Crystal & Symmetry & Functional & Result \\
\hline
orthorhombic NbAsPCl$_{13}$ & Cmc2$_1$ & r2SCAN+rVV10 & mean atoms-in-molecules (AIM) basin volume for Nb 10.7 Å³; mean atoms-in-molecules (AIM) basin volume for As 18.2 Å³; mean atoms-in-molecules (AIM) basin volume for P 5.8 Å³; mean atoms-in-molecules (AIM) basin volume for Cl 30.8 Å³ \\
orthorhombic PbO & Aem2 & r2SCAN+rVV10 & mean atoms-in-molecules (AIM) basin volume for Pb 24.0 Å³; mean atoms-in-molecules (AIM) basin volume for O 13.4 Å³ \\
Li2RuCdH6 & Cm & r²SCAN & mean atoms-in-molecules (AIM) basin volume for Li 3.9 Å³; mean atoms-in-molecules (AIM) basin volume for Ru 17.9 Å³; mean atoms-in-molecules (AIM) basin volume for Cd 25.6 Å³; mean atoms-in-molecules (AIM) basin volume for H 11.8 Å³ \\
tetragonal Ca$_4$ScIn$_5$ & P4/mmm & r²SCAN & mean atoms-in-molecules (AIM) basin volume for Ca 15.4 Å³; mean atoms-in-molecules (AIM) basin volume for Sc 14.1 Å³; mean atoms-in-molecules (AIM) basin volume for In 38.8 Å³ \\
pyrite-type CdO$_2$ & - & r²SCAN & mean atoms-in-molecules (AIM) basin volume for Cd 14.4 Å³; mean atoms-in-molecules (AIM) basin volume for O 11.6 Å³ \\
rhombohedral Ba$_7$Fe(BO$_3$)$_6$ & R-3 & r2SCAN+U & mean atoms-in-molecules (AIM) basin volume for Ba 24.0 Å³; mean atoms-in-molecules (AIM) basin volume for Fe 7.8 Å³; mean atoms-in-molecules (AIM) basin volume for B 1.7 Å³; mean atoms-in-molecules (AIM) basin volume for O 15.9 Å³ \\
hexagonal MgMn$_6$Si$_6$ & P6/mmm & r²SCAN & mean atoms-in-molecules (AIM) basin volume for Mg 5.5 Å³; mean atoms-in-molecules (AIM) basin volume for Mn 11.3 Å³; mean atoms-in-molecules (AIM) basin volume for Si 16.0 Å³ \\
rhombohedral Sc$_4$RhCu$_2$Zn & R-3m & r²SCAN & mean atoms-in-molecules (AIM) basin volume for Sc 11.3 Å³; mean atoms-in-molecules (AIM) basin volume for Rh 27.1 Å³; mean atoms-in-molecules (AIM) basin volume for Cu 21.3 Å³; mean atoms-in-molecules (AIM) basin volume for Zn 22.9 Å³ \\
monoclinic Fe$_4$Ni$_5$Pt & C2/m & r²SCAN & mean atoms-in-molecules (AIM) basin volume for Fe 10.5 Å³; mean atoms-in-molecules (AIM) basin volume for Ni 11.4 Å³; mean atoms-in-molecules (AIM) basin volume for Pt 17.6 Å³ \\
trigonal Sc$_4$CSb$_2$N & P-3m1 & r²SCAN & mean atoms-in-molecules (AIM) basin volume for Sc 10.7 Å³; mean atoms-in-molecules (AIM) basin volume for C 18.1 Å³; mean atoms-in-molecules (AIM) basin volume for Sb 31.3 Å³; mean atoms-in-molecules (AIM) basin volume for N 16.0 Å³ \\
monoclinic Sc$_3$Zn$_4$Ge$_4$ & C2/m & r²SCAN & mean atoms-in-molecules (AIM) basin volume for Sc 12.3 Å³; mean atoms-in-molecules (AIM) basin volume for Zn 15.7 Å³; mean atoms-in-molecules (AIM) basin volume for Ge 22.9 Å³ \\
monoclinic CaMo$_3$(BO$_3$)$_4$ & C2 & r2SCAN+U & mean atoms-in-molecules (AIM) basin volume for Ca 12.5 Å³; mean atoms-in-molecules (AIM) basin volume for Mo 12.0 Å³; mean atoms-in-molecules (AIM) basin volume for B 1.5 Å³; mean atoms-in-molecules (AIM) basin volume for O 13.7 Å³ \\